First-principles data

1. orthorhombic rhodium silicide (space group Pnma), V_Rh–I complex, I coordination: 5 Rh + 5 Si, one Si atom shifted from Si site to Rh site: RPBE on rescaled r2SCAN geometries (remark: not checked against measurements; the lowest interstitial has a host atom off its site, which may take a high barrier to reach; the small cell strains the interstitial, raising its energy) interstitial I–vacancy binding energy without zero-point correction (positive = attractive) 2.66 eV, energy released when the vacancy captures an interstitial I atom (positive if exothermic, with r²SCAN zero-point correction) 2.66 eV